{"formula": "anhydrous copper nitroprusside (FeCuC5N6O)", "case": "biaxially strained by +2.4% in the (001) plane, cell otherwise fixed", "xc": "HSE06", "mean nearest-neighbour (NN) spacing [Å]": 1.246, "distance from N to its farthest first-shell neighbor [Å]": 1.154}
{"formula": "Li3SbSeS3", "sg": "Cm, monoclinic", "xc": "vdW-DF3-opt2", "remark": "doubtful", "directional harmonic mean hole mass ⟨1/mh*⟩⁻¹ [m_0]": 0.759}